First-principles data

harmonic transition-state theory on rev-vdW-DF2 predicts that the surface reaction Rh(CH2CHCH2)(CO)2(ads) + O(ads) → Rh(CO)2(ads) + CH2CH(CH2)O(ads) on Rh(100) (remark: this method missed its lab check on barriers; the saddle is only one stage's, and another may be higher; a much lower path may exist; DFT didn't follow the whole path) has a log10 k_fwd (s⁻¹ per site, unit coverages) at 200 °C of -0.9, a log10 k_fwd (s⁻¹ per site, unit coverages) at 300 °C of 1.5, a log10 k_fwd (s⁻¹ per site, unit coverages) at 400 °C of 3.1 and a lg(k_rev/s⁻¹) at 300 °C, site-normalised, unit coverages of 4.9.